Within HSE06, potassium lithium cadmium oxide (KLiCdO2) (C2/m) (remark: doubtful) is found to have a hole effective mass (harmonic mean over directions) of 2.081 m_e.

Within PBEsol, lutetium gold arsenide (LuAu3As2) (C2/m) is found to have a shortest Lu nearest-neighbour distance of 2.817 angstrom and a maximum first-shell bond length around lutetium of 3.468 angstrom.

Within PET-MAD-S 1.6 (machine-learned potential), tantalum tungsten molybdenum nitride (TaW4MoN6) (P-6m2) (biaxially strained by +3% in the (11-20) plane, cell otherwise fixed) is found to have a total energy per atom referenced to zero strain of 24.64 meV atom⁻¹ and an average in-plane stress (tensile positive) of 13.27 GPa.

Within SG4, In2GeS (Pmn21) (remark: doubtful: it includes the strain energy of another functional's geometry) is found to have a configurational energy (I-42d ordering taken as zero) of 33.20 meV atom⁻¹.